Calculated properties

| compound | system | functional | remark | result |
|---|---|---|---|---|
| atomic hydrogen on the aluminum/iridium-terminated IrAl(110) surface precovered with chlorine at 7.8 atoms/nm² | 1.02 nm² surface supercell | r2SCAN+rVV10//rev-vdW-DF2 | the same calculation in rev-vdW-DF2 missed its lab check on clean surfaces | E_form (ref. H2(g)) -0.48 eV; change in E_ads with respect to the pristine surface (positive = less strongly bound) 0.25 eV |
| amorphous In-Ga-Zn-O (In:Ga:Zn = 1:3:2) | Ga atom (neighbours O at 1.84, 1.85, 1.86 and 1.92 Å; nearest metal Zn at 2.82 Å; 4.86 Å from the defect) at an O vacancy with one H 3.6 Å away (charge 0; as H on metal; the missing O was bonded to 1 Ga and 3 Zn; the metals nearest to the vacant site are Zn at 1.4 Å, Ga at 1.8 Å, Ga at 3.2 Å, Zn at 3.4 Å and Ga at 3.6 Å) | LAK on r2SCAN geometries | a learned potential made the glass; this form is never the stable one in HSE06 | site-projected s spin magnetisation (PAW sphere) 0.004 electrons; on-site p spin magnetisation within the PAW radius 0.004 electrons; atomic d spin population ρd within the PAW radius 0.001 electrons |
| amorphous ZrF4 | reaction Zr* + 4 F* + PMe3(g) → Zr vacancy + ZrF4(PMe3)(g) at a top Zr atom (originally bonded to 6 F), 1.39 nm² cell | RPBE//r2SCAN+rVV10 | not checked against measurements; one site of one small amorphous model | overall reaction energy per atom removed 0.82 eV |
| CoSi2(111) (bare, Si-Co-Si termination) | W atom (bonded to 5 Cl, and to Co and 2 Si of the surface) of intact adsorbed WCl5, coverage 0.91 × 10¹⁴ cm⁻² | r2SCAN ΔSCF on r2SCAN+rVV10 geometries | not checked against measurements; may be in another magnetic state; at best metastable, as a reacted form is lower; less sure for a transition metal in a compound | EB(W 4f7/2) + Φ(adsorbate-free surface) − EB(W 4f7/2 of W bonded to 6 F in gas-phase WF6) -8.69 eV; W 4f7/2 binding-energy shift excluding final-state relaxation, with the pre-adsorption surface work function added (reference: W bonded to 6 F in gas-phase WF6) -3.77 eV; final-state (FS) term of the W 4f7/2 CLS (ref. W bound to 6 F in WF6 gas, adsorbate-free surface WF added) -4.92 eV |